Calculated properties

Compound, Space group, System, Functional, Remark, Electron affinity [eV], expt.
MgO, Fm-3m, "(001) surface, 6.3 Å film", PBEsol, -, 1.75, MgO (Fm-3m): electron affinity 1 eV
BiScSTe2, R3m, "sheet, 2 layers", HSE06, doubtful, 5.84, -
zinc-blende SiGe (110), -, "d_slab = 4.0 Å, hydrogen termination", HSE06, -, 2.59, -
SnSi2Ge3, P3m1, "(11-20) surface, 6.1 Å film, hydrogen-capped", WC, -, 3.13, -
ZnHg2S2Se, P3m1, "(11-20) surface, 6.2 Å film", PBE, -, 4.52, -
trigonal BaAg2S2 (11-20), "P-3m1, #164", 8.6 Å thin film, PBE0@PBE, -, 2.28, -
rhombohedral InGaO3 (0001), "R-3, #148", 14.1 Å thin film, PBEsol, -, 4.46, -
SnGe, Pmma, "(001) surface, 6.2 Å film, hydrogen-capped", r2SCAN+SOC, -, 4.09, -
tetragonal MgSn3O4, "I4mm, #107", "2D form, 2-layer stack", PBEsol+D3, doubtful, 2.41, -
CdSbSe3, -, sheet, PBE, -, 4.77, -
tetragonal ZrO2 (100), "P42/nmc, #137", 7.2 Å thin film, vdW-DF-cx, -, 2.53, ZrO2 (phase not stated): electron affinity 2.5 eV
CsCl, -, "(001) film, about 14 Å thick, with Rb for the outermost Cs", optB88-vdW, -, 1.62, -